DFT results

formula  symmetry  case  functional  remark  result
missing oxygen atom near the interface of o-Hf₀.₅Zr₀.₅O₂(100) on a-Al₂O₃  -  0.1 Å into the orthorhombic Hf0.5Zr0.5O2 from interface 2, at a site bonded to 1 Al + 1 Hf + 1 Zr  DFT-HSE06  one site in one model; this method missed its lab check  isotropic 91Zr hyperfine parameter at the most spin-polarized atom in charge state +1 -80.5 MHz
Rh(C₂H₅)₃···Zn(C₂H₅)Cl product complex formed by gas-phase ligand exchange between Rh(C₂H₅)₂Cl and Zn(C₂H₅)₂  -  S = 0  ωB97M-V//ωB97X-D3(BJ)  not checked against measurements  enthalpy relative to the separated reactants at 298 K -147.7 kJ/mol
Si₀.₅Ge₀.₅(100)-(2×1) with one H per dimer atom  -  etch step H2O2(g) → H2O (near the surface, with no covalent bond to it) + O (on the site's own Ge and its neighbour Si), with the surface's Ge-Si (the named bond) parted (the first reaction of H2O2 near the Ge-Si dimer bond of (*Si)2(*SiH)GeH), near the site: one Si atom starts bonded to H at 1.49, Ge at 2.38, Ge at 2.39, Ge at 2.44 Å, 1.22 nm² cell  RPBE//r2SCAN+rVV10  not checked against measurements; one random arrangement of the alloy  energy of adsorption before the reaction step (negative if bound) 0.09 eV; energy of reaction, separated reactants to product -3.91 eV
luzonite AlGa₃As₄  -  Arᵢ, ordered alloy  DFT-r2SCAN  -  d_min(Ar–Al), q = 0 2.54 Å
HfZrO4  Pc  Si on Hf's site next to Sr on Hf's site, polar orthorhombic phase, Hf and Zr in alternate (001) planes, charge -2, atom: Sr with 8 O at 2.35 to 3.02 Å, part of the defect  DFT-r2SCAN  -  ground-state q_Bader(Sr) 1.59 e
Q³ α-cristobalite SiO₂(101) surface (4.9 SiOH nm⁻²)  -  band of the Hf-O stretch of O bonded to B and Hf (one mode per cell) at the reacting site after the step B-O-H* + HfCl4 → B-O-HfCl3* + HCl (earlier: BCl3 binds at O-H and loses Cl as HCl, then H2O replaces the grafted group's Cl with OH, releasing HCl (twice)), 1.6 nm² surface cell  DFT-PBEsol  not checked against measurements; the product may have lower forms; less sure, as it couples to atoms that were held; rough, from few k-points  I_IR per cell (in-plane, x + y) 38 km/mol
the aqueous cleavage of the Si-O bond of Si(OH)3-OSi(OH)2F (a cluster model of SiO2) by acid hydrolysis with H3O⁺  -  3 further explicit waters, etchant at 1 mol/L, associative path  LC-ωPBE-D3(BJ)/SMD//B3LYP-D4  this method missed its lab check; a structure keeps a stray imaginary mode; probably too high, as the hydronium must stay beside the bond  Gibbs free energy barrier at 25 °C (largest rise from the reactants or any preceding minimum) 89.9 kJ/mol; log10 k (Eyring, per bond, k in s⁻¹, 25 °C, 1 M etchant) -3.0
4H-SiC  P63mc  Fe on C's site, 4H polytype, quasi-cubic (k) C site, charge +1, 1 unpaired electron, Fe relaxed off the site, like an interstitial beside a vacancy  DFT-HSE06  from a small supercell, whose images affect the defect strongly  distance r(Fe–C) to the nearest C (counting atoms neighbouring Fe or its initial position) 2.19 Å; Fe–C stretching force constant for the nearest C among the neighbors of Fe and of its initial site 4.2 eV/Å²; Fe–C distance for the 2nd nearest C atom among the neighbors of Fe and of its initial site 2.25 Å; longitudinal force constant between Fe and the 2nd nearest of the C atoms neighboring it or its starting site 2.8 eV/Å²; iron–carbon separation (3rd closest C atom neighbouring Fe or its initial position) 2.37 Å; k_stretch(Fe–C) for the 3rd closest C to Fe among those adjacent to it or to its initial site 1.4 eV/Å²